At the MACE-MPA-0 (machine-learned potential) level, a neutral oxygen interstitial (O_i) in tetragonal Zr2HfSiO8 (space group I-4) (vs. pure elements, 24 atoms/cell) shows a ΔE_f of 2.0 eV.
At the WC level, neutral silicon on the carbon site (SiC) (site 5 of 6) in trigonal SnSi5C6 (space group P3m1) (vs. pure elements, 48 atoms/cell) (remark: doubtful: it includes the strain energy of another functional's geometry) shows a ΔE_f of 3.7 eV.
According to GGA-PBEsol, neutral tungsten on the titanium site (WTi) in hexagonal W2TiCN2 (space group P-6m2) (vs. pure elements, 24 atoms/cell) has a ΔE_f of 2.2 eV.
According to MACE-MPA-0 (machine-learned potential), a neutral nitrogen interstitial (N_i) in α-Ge3N4 (28-atom supercell, N-rich conditions) has a ΔE_f of 3.6 eV.